Simulation summary

* gas-phase dissociation Zr(OEt)3⁻ → Zr(OEt)2⁻ + OEt: ωB97M-V//ωB97X-D3(BJ) (remark: not checked against measurements; a structure keeps a stray imaginary mode) dissociation energy at 0 K 4.71 eV
* diamond-cubic Ge, B in an interstitial position (B_i), charge +1: PBEsol (remark: from a small supercell, whose images affect the defect strongly; the host's gap nearly or wholly closes in this functional; the force constants are rough) on-site force constant of B (softest direction) 5.7 eV/Å², on-site force constant of B (intermediate direction) 5.7 eV/Å², on-site force constant of B (stiffest direction) 11.9 eV/Å²